First-principles data

We ran MS-B86bl on Ga3As2Se in P-3m1 and found that its DOS near EF (about ±0.2 eV) is 0.362 states/eV per atom.

We ran BLYP on PtRhNiAl3 in P4mm (uniaxial strain ∥ [110]: -2.4%) and found that its DOS near EF (about ±0.2 eV) is 0.323 states/eV per atom.

We ran MS-PBEl on CaCrCoC2 in I-4m2 and found that its DOS near EF (about ±0.2 eV) is 0.383 states/eV per atom, its spin polarisation in the vicinity of the Fermi level is 13.27 % and its highest spin moment of any atom is 1.477 μ_B.

When CaCrMoO6 in Cm is calculated with DFT (r2SCAN), the DOS near EF (about ±0.2 eV) is 0.340 states/eV per atom, the spin polarisation in the vicinity of the Fermi level is 100 % and the highest spin moment of any atom is 1.663 μ_B.